According to r2SCAN+rVV10, Sn₄O₅ in I4/m (remark: doubtful: it includes the strain energy of another functional's geometry) has an enthalpy of formation of -1.13 eV atom⁻¹.

At the MACE-MPA-0 (machine-learned potential) level, La2MnCoSi2 in P-4m2 shows an enthalpy of formation of -0.61 eV atom⁻¹.

According to PBEsol, SiGe in P6₃/mmc has an enthalpy of formation of 0.28 eV atom⁻¹.

At the LDA level, TaVO₅ in Cm (remark: doubtful: it includes the strain energy of another functional's geometry) shows an enthalpy of formation of -2.88 eV atom⁻¹.

At the PBE+rVV10L level, WPtSi in Pnma (remark: doubtful: it includes the strain energy of another functional's geometry) shows an enthalpy of formation of -0.29 eV atom⁻¹.

According to PBEsol, Si2CGe in R3m has an enthalpy of formation of 0.39 eV atom⁻¹.

According to PBE, Ti₄Sn₂CN in P-3m1 (remark: doubtful: it includes the strain energy of another functional's geometry) has an enthalpy of formation of -0.91 eV atom⁻¹.

At the rev-vdW-DF2 level, HfSnS₄ in C2/m shows an enthalpy of formation of -1.06 eV atom⁻¹.